Relaxed structures from a DFT study of amorphous Co50Ta50; melt-quenched, begun with parallel moments

They can include metastable forms, forms that only their symmetry keeps from distorting, and reference structures, such as a clean host or a free molecule. Many lattices were held, and may come from another functional. Learned potentials proposed many of the starting structures, and made any amorphous part.

A cell of the glass (70 Co and 70 Ta atoms), relaxed in PBEsol with its volume free:
140
Lattice="12.4669 0 0 0 12.4669 0 0 0 12.4669" pbc="T T T"
Co 10.393 4.508 0.117
Co 0.888 0.278 0.201
Co 3.692 6.857 0.232
Co 0.386 4.637 0.597
Ta 7.841 8.078 0.59
Co 9.741 0.708 0.715
Ta 11.739 2.141 0.871
Co 7.475 2.335 0.892
Ta 2.913 4.514 0.86
Co 10.55 8.192 0.907
Ta 1.364 6.845 0.991
Ta 9.138 10.575 1.041
Co 6.635 10.923 1.043
Ta 5.44 3.553 1.159
Co 5.765 6.228 1.198
Co 2.585 8.851 1.245
Co 1.184 10.7 1.299
Ta 3.511 11.334 1.277
Co 8.978 6.256 1.539
Ta 3.069 1.767 1.604
Ta 5.15 8.853 1.646
Co 11.474 11.884 1.921
Ta 5.803 0.638 2.11
Ta 11.251 6.029 2.081
Co 0.991 2.932 2.237
Ta 9.428 3.467 2.16
Ta 12.04 9.405 2.307
Co 7.395 4.734 2.361
Ta 8.513 0.441 2.733
Ta 3.667 6.806 2.865
Co 7.401 9.407 2.853
Co 3.312 3.838 3.024
Ta 1.198 0 3.054
Co 5.423 10.831 3.192
Co 3.675 0.048 3.323
Co 6.896 2.606 3.289
Ta 6.909 7.015 3.291
Co 1.172 7.744 3.267
Ta 1.181 5.231 3.432
Ta 9.555 8.383 3.401
Co 9.753 10.939 3.399
Ta 11.128 1.364 3.499
Ta 2.683 9.785 3.634
Co 11.336 4.001 3.717
Co 9.316 5.899 3.788
Ta 5.441 4.647 3.895
Co 11.822 11.269 4.341
Co 6.568 0.597 4.541
Ta 4.343 2.16 4.492
Ta 1.176 2.628 4.527
Co 11.719 6.503 4.462
Ta 5.194 8.826 4.734
Co 7.776 4.481 4.81
Ta 7.548 10.87 4.834
Ta 8.833 2.349 4.913
Ta 12.051 8.893 5.058
Co 2.945 4.717 5.212
Co 4.734 6.465 5.228
Co 2.594 0.735 5.311
Ta 2.21 7.26 5.412
Co 1.554 10.998 5.395
Ta 4.697 11.719 5.471
Co 0.265 0.589 5.646
Co 9.928 9.971 5.573
Co 6.423 2.716 5.735
Co 11.333 2.643 5.817
Ta 10.158 4.968 5.777
Co 9.898 7.442 5.794
Co 7.81 8.678 5.79
Ta 10.069 12.447 5.772
Co 0.459 4.688 5.955
Ta 7.321 6.331 6.188
Ta 4.963 4.396 6.723
Ta 3.188 9.719 6.689
Co 5.924 9.927 6.943
Ta 7.071 0.642 7.002
Co 4.494 1.566 7.012
Ta 2.444 2.764 6.955
Co 0.772 8.923 7.044
Co 9.566 1.926 7.25
Ta 12.045 6.834 7.161
Co 8.255 10.721 7.176
Ta 12.152 11.034 7.307
Ta 4.805 7.413 7.379
Ta 8.082 3.745 7.559
Ta 2.289 12.384 7.551
Ta 2.34 5.499 7.681
Ta 10.097 8.899 7.807
Ta 12.117 1.471 7.885
Co 9.069 6.306 7.913
Co 4.778 11.741 7.894
Ta 11.203 4.27 8.137
Co 6.071 2.776 8.273
Co 2.424 7.779 8.258
Ta 7.241 8.457 8.4
Ta 9.527 12.29 8.617
Co 1.075 3.74 8.716
Co 2.025 10.092 8.833
Ta 6.561 5.549 9.044
Ta 6.745 11.308 9.23
Ta 4.063 3.734 9.292
Co 0.472 6.092 9.305
Ta 4.398 9.445 9.336
Co 7.866 1.458 9.418
Co 10.136 2.341 9.434
Co 4.074 6.291 9.438
Co 10.668 7.005 9.471
Co 8.712 10.06 9.525
Ta 0.078 8.861 9.578
Co 11.09 10.771 9.559
Ta 5 1.043 9.676
Co 0.749 11.973 9.657
Co 3.238 11.887 9.754
Ta 1.934 1.759 9.907
Ta 9.234 4.861 10.039
Co 8.049 7.219 10.274
Ta 11.544 0.868 10.749
Ta 6.534 3.054 10.818
Ta 11.993 3.637 10.776
Ta 2.086 4.973 10.826
Ta 2.401 7.737 10.795
Ta 5.703 7.374 11.143
Ta 9.955 8.892 11.092
Co 7.053 9.606 11.245
Co 9.503 11.698 11.183
Ta 2.042 10.546 11.368
Co 3.788 2.845 11.536
Co 4.978 5.021 11.473
Ta 11.95 6.529 11.468
Ta 5.106 11.297 11.553
Ta 9.293 2.551 11.673
Co 9.605 6.587 11.823
Ta 7.471 0.267 11.879
Co 3.082 0.547 11.857
Co 4.139 9.182 11.862
Co 1.448 2.595 12.148
Ta 11.686 10.931 12.104
Co 0.354 8.762 12.159
Ta 7.574 5.14 12.267
Co 5.255 1.307 12.391

A cell of the glass (70 Co and 70 Ta atoms), relaxed in PBEsol with its volume free:
140
Lattice="12.4643 0 0 0 12.4643 0 0 0 12.4643" pbc="T T T"
Co 5.151 7.316 0.059
Co 4.433 9.796 0.192
Ta 3.358 3.395 0.266
Ta 12.17 8.962 0.311
Co 5.711 2.698 0.446
Ta 9.393 5.046 0.441
Ta 9.413 9.724 0.355
Ta 0.743 11.446 0.445
Co 3.11 11.624 0.703
Co 11.449 3.551 0.787
Ta 9.722 1.624 0.885
Co 10.809 11.824 0.87
Ta 5.845 5.204 0.957
Co 0.896 6.576 1.024
Ta 7.977 7.312 1.149
Co 7.889 3.167 1.198
Ta 2.654 8.413 1.171
Co 7.05 0.955 1.327
Co 10.677 7.232 1.251
Ta 0.348 1.484 1.48
Co 3.459 5.989 1.562
Co 6.206 11.04 1.686
Ta 4.291 1.101 1.833
Ta 1.501 4.388 1.989
Ta 5.437 8.482 2.191
Co 10.372 9.452 2.444
Ta 8.641 11.672 2.424
Co 1.485 10.119 2.519
Co 1.946 0.016 2.65
Co 7.792 9.184 2.575
Co 9.911 3.427 2.747
Ta 11.464 5.401 2.653
Co 6.308 2.711 2.816
Ta 0.064 8.144 2.904
Ta 3.945 10.786 2.894
Co 10.68 1.017 3.014
Ta 4.281 3.745 2.976
Ta 8.037 4.881 2.984
Co 12.112 2.965 3.185
Ta 11.84 11.171 3.2
Co 6.195 0.28 3.412
Co 1.605 6.332 3.416
Co 6.727 6.834 3.459
Ta 9.571 7.343 3.572
Ta 8.368 1.762 3.652
Ta 2.12 2.126 3.673
Ta 4.105 6.445 3.731
Co 3.125 8.686 3.965
Co 9.255 10.37 4.281
Ta 6.489 10.485 4.387
Co 0.074 0.959 4.531
Co 6.003 4.447 4.605
Ta 4.185 0.52 4.655
Co 10.118 5.141 4.774
Co 2.877 4.269 4.912
Co 12.091 6.659 4.875
Co 7.953 8.418 4.924
Co 10.963 8.938 4.868
Ta 1.675 11.669 4.964
Co 10.604 2.563 5.106
Co 8.309 3.686 5.097
Ta 0.438 4.244 5.064
Co 6.375 1.986 5.2
Co 7.831 12.279 5.151
Ta 10.158 0.067 5.337
Ta 1.047 8.869 5.292
Ta 5.591 7.987 5.532
Co 2.05 6.393 5.734
Ta 7.662 5.974 5.752
Ta 3.874 10.251 5.789
Co 11.874 10.888 5.894
Ta 4.453 2.824 6.239
Ta 4.583 5.542 6.349
Ta 1.956 1.868 6.4
Ta 10.12 7.201 6.465
Co 8.224 1.925 6.566
Ta 8.781 10.103 6.614
Ta 5.976 12.274 6.733
Co 11.608 5.245 6.838
Co 6.789 4.008 6.931
Co 3.295 12.357 6.966
Co 12.213 2.914 7.198
Co 7.662 8.084 7.248
Ta 0.008 0.333 7.275
Co 10.294 1.416 7.329
Ta 9.601 3.927 7.29
Ta 3.399 7.934 7.274
Co 11.43 9.033 7.314
Co 8.464 12.351 7.541
Ta 2.159 4.537 7.613
Ta 0.641 7.092 7.556
Ta 1.297 10.249 7.761
Ta 5.786 9.626 7.866
Co 8.53 6.015 8.232
Ta 6.43 1.876 8.256
Ta 6.013 6.589 8.398
Ta 10.561 11.162 8.426
Co 3.549 2.145 8.479
Co 4.794 4.219 8.487
Co 3.597 10.301 8.495
Co 10.982 6.713 8.913
Ta 9.329 8.453 9.041
Co 2.155 12.436 8.976
Co 8.783 1.773 9.09
Ta 11.994 4.471 9.126
Co 3.497 6.163 9.057
Ta 1.17 2.172 9.248
Co 11.258 1.703 9.301
Co 2.139 8.38 9.29
Ta 4.516 0.045 9.352
Ta 7.428 4.095 9.373
Ta 7.323 11.7 9.617
Co 6.995 8.806 9.681
Co 1.137 6.099 9.825
Ta 12.223 8.733 9.803
Co 2.833 3.951 10.071
Ta 0.166 11.99 10.147
Co 9.523 5.404 10.297
Ta 4.461 8.146 10.372
Co 5.248 10.444 10.373
Co 8.863 10.215 10.538
Ta 4.947 2.715 10.577
Co 5.19 5.361 10.675
Ta 9.877 0.171 10.859
Ta 10.142 3.188 10.908
Ta 7.303 6.721 10.939
Ta 2.589 10.413 10.864
Co 11.135 10.358 11.095
Ta 7.538 1.755 11.316
Co 9.823 7.716 11.383
Ta 2.521 0.955 11.532
Co 1.504 7.955 11.486
Ta 11.763 6.158 11.604
Co 12.077 1.392 11.681
Ta 0.788 3.701 11.65
Co 7.349 4.281 11.667
Ta 2.841 5.972 11.696
Ta 6.753 9.524 12.083
Ta 5.381 12.261 12.052
Co 8.051 11.824 12.37

A cell of the glass (70 Co and 70 Ta atoms), relaxed in PBEsol with its volume free:
140
Lattice="12.4834 0 0 0 12.4834 0 0 0 12.4834" pbc="T T T"
Co 2.403 0.27 0.03
Ta 5.254 0.75 0.142
Ta 7.112 2.987 0.066
Co 5.747 8.871 0.235
Ta 9.174 11.256 0.157
Co 8.456 8.9 0.293
Co 3.13 2.729 0.521
Co 0.794 4.506 0.512
Co 0.544 9.196 0.561
Ta 12.339 6.722 0.906
Co 4.343 11.08 0.87
Co 9.521 3.586 1.079
Co 4.271 7.196 1.336
Co 7.849 0.383 1.379
Ta 3.062 5.022 1.426
Ta 10.715 9.075 1.489
Ta 9.727 6.291 1.61
Ta 6.859 7.174 1.565
Ta 1.932 10.809 1.628
Co 5.498 5.029 1.653
Co 0.476 0.767 1.931
Co 5.292 2.619 1.881
Ta 6.899 10.398 1.891
Ta 11.61 3.071 2.087
Co 7.774 4.759 2.062
Ta 10.315 0.566 2.244
Ta 3.089 1.094 2.227
Ta 2.149 7.763 2.303
Co 5.689 0.134 2.489
Ta 4.473 9.235 2.539
Co 1.53 3.113 2.601
Co 9.248 10.803 2.625
Co 11.844 11.133 2.554
Ta 7.84 2.399 2.699
Co 8.662 8.39 2.84
Co 12.328 5.27 2.862
Co 0.149 8.83 2.943
Co 10.856 7.115 3.526
Co 2.144 5.457 3.639
Ta 3.802 3.543 3.725
Ta 4.695 6.358 3.707
Co 1.43 11.816 3.741
Co 6.153 3.961 3.806
Ta 9.955 4.411 3.896
Ta 3.815 11.602 3.876
Ta 7.879 12.434 3.99
Co 10.488 9.422 4.143
Ta 7.568 5.819 4.234
Ta 6.663 8.468 4.22
Co 2.303 9.487 4.228
Co 9.679 1.765 4.289
Co 6.021 10.796 4.316
Ta 12.268 0.781 4.53
Ta 5.534 1.436 4.516
Co 10.3 11.771 4.534
Ta 0.675 7.194 4.631
Ta 0.629 3.852 4.82
Co 8.406 10.197 4.937
Ta 2.419 1.52 5.093
Ta 12.443 10.19 5.081
Co 3.019 7.099 5.284
Ta 9.219 7.686 5.382
Ta 7.771 3.057 5.543
Co 11.506 5.525 5.47
Ta 4.366 9.516 5.637
Co 3.034 4.672 5.711
Co 5.498 7.305 6.045
Ta 10.836 2.569 6.147
Co 4.277 12.459 6.192
Ta 5.479 4.647 6.26
Ta 2.008 11.508 6.329
Co 6.565 11.771 6.341
Co 4.166 2.499 6.387
Ta 8.85 0.169 6.629
Co 11.588 12.02 6.657
Co 7.483 6.161 6.787
Ta 11.51 7.769 6.792
Ta 9.612 5.068 6.908
Ta 7.113 9.327 6.939
Co 1.663 2.985 6.977
Ta 2.127 8.692 6.995
Ta 9.961 10.125 6.995
Ta 1.318 5.73 7.176
Co 3.792 6.269 7.361
Co 8.776 2.459 7.539
Co 12.038 4.078 7.516
Ta 6.079 1.474 7.59
Co 0.038 9.918 7.583
Ta 0.27 1.181 7.896
Co 4.524 8.562 7.998
Ta 3.119 0.92 8.216
Ta 4.959 10.997 8.245
Ta 3.429 3.882 8.304
Co 10.349 0.71 8.424
Ta 8.982 7.496 8.411
Ta 7.356 4.152 8.574
Co 0.707 7.705 8.608
Ta 5.925 6.697 8.693
Co 1.826 11.263 8.693
Co 7.556 11.566 8.654
Ta 11.454 5.928 9.123
Ta 10.44 3.157 9.201
Co 11.032 8.762 9.164
Co 6.75 9.159 9.204
Ta 2.944 6.945 9.545
Co 2.694 9.355 9.528
Ta 11.923 11.329 9.487
Ta 8.118 1.352 9.593
Ta 0.842 3.332 9.564
Co 4.802 4.72 9.837
Co 5.517 0.352 9.879
Co 9.126 5.557 9.942
Ta 8.996 9.894 9.961
Co 1.47 0.592 10.232
Co 6.089 2.693 10.287
Co 4.83 8.65 10.35
Co 11.704 1.403 10.503
Co 9.793 12.132 10.482
Ta 3.576 2.062 10.643
Ta 3.529 11.589 10.699
Co 6.825 5.069 10.843
Ta 0.543 8.457 10.796
Co 8.681 3.463 10.888
Co 0.507 5.936 10.901
Ta 7.427 7.593 11.023
Ta 6.315 10.65 11.145
Ta 2.612 4.621 11.173
Co 1.299 10.757 11.259
Ta 10.272 7.444 11.367
Co 7.439 0.249 11.547
Co 11.062 9.963 11.476
Ta 4.901 6.422 11.682
Ta 11.004 4.515 11.759
Ta 9.874 1.633 12.051
Co 4.929 3.882 12.085
Ta 3.254 9.011 12.126
Ta 0.799 2.166 12.289
Co 8.518 5.475 12.287
Co 2.188 6.843 12.361
Ta 12.067 11.997 12.48
